## AuAlSiSe4 [I-4]
HSE06 hybrid DFT results
me*: 0.19 m0

## Sr2ZnTe2F2 [P-4m2]
r2SCAN+D3(BJ) results
me*: 0.26 m0

## Sr2AlO3H [I4mm]
MN12-L results
me*: 1.75 m0

## KSr2AsO [P4/mmm]
r2SCAN meta-GGA results
me*: 0.20 m0